| crystal | symmetry | case | method | computed bandgap [eV] | measured |
|---|---|---|---|---|---|
| thallium chloride (TlCl) | No. 225 | (001)-oriented surface, film thickness 19.0 Å | DFT-HSE06 | 3.69 | bulk TlCl (cubic, Pm-3m): band gap = 3.2 eV |